Computed values

Task: estimate the r²SCAN+rVV10 + SOC result for Sn-site Sb in free-standing 1T-SnS₂ single layer (remark: such values missed their lab check).
Answer: (0/+1) CTL above the VBM 1.04 eV, (0/+1) CTL below the CBM 0.91 eV, ε(+1/0) − E_vac -6.07 eV, (−1/0) CTL above the VBM 1.67 eV, (−1/0) CTL below the CBM 0.28 eV and ε(0/-1) − E_vac -5.44 eV